Computed values

According to r²SCAN molecular dynamics, the recoil ejection of N from the surface of pristine TiN(100) (kick 25° from the outward normal at a random open azimuth to the N atom, which has 5 N-Ti bonds to the surface and is outermost, 0.71 nm² cell at 0 K, one trajectory after a recoil of 11.89 eV) has a mag. moment on the N (atomic spheres, 53.1 fs) of 1.71 μB and a mag. moment on the N (atomic spheres, 69.18 fs) of 1.80 μB.